Calculated properties

optB88-vdW predicts that a neutral selenium vacancy defect (Vac_Se) (site 3 of 6) in trigonal Zn2Cd3MgSe6 (No. 156) (48-atom simulation cell, with respect to the elemental phases) (remark: doubtful: it includes the strain energy of another functional's geometry) has a formation energy of 2.17 eV.
BEEF-vdW gives rhombohedral RhV2C (No. 160) a density of states within about 0.2 eV of the Fermi level of 0.770 states/eV per atom and a mean Fermi velocity of 2.726 10⁵ m/s.
DFT-PBEsol gives a slab model of the (110) surface of GaCoGe (slab thickness of about 10 Å, indexed in the ordered cell, Co atoms nearest the surface replaced with Ni) a mean distance to the nearest neighbour of 2.400 Å, a height between the outermost atoms of 7.927 Å and a distance from a replaced site to the nearest atom of the rest of the film of 2.384 Å.
DFT-PBEsol predicts that a (110) film of NbRhAl2 (about 8 Å thick (on the ordered crystal's own axes), with Co for the outermost Al) has a calculated band gap of 0.00 eV.
DFT-PBEsol predicts that orthorhombic Al2NiCo5Nb4 (No. 38) has a bulk modulus of 221 GPa.
r2SCAN+SOC predicts that a tetragonal AlCu2LaMg(100) slab (No. 119) (thickness t = 4.1 Å) (remark: doubtful) has a density of states within about 0.2 eV of the Fermi level of 0.912 states/eV per atom.
HISS gives a tetragonal MoKPO5Cl(100) slab (No. 129) (thickness t = 12.9 Å) a calculated band gap of 3.73 eV.
BEEF-vdW predicts that an orthorhombic Cu5Ag(010) slab (No. 65) (thickness t = 10.9 Å) (remark: doubtful: it includes the strain energy of another functional's geometry) has a surface energy of 1.41 J/m2.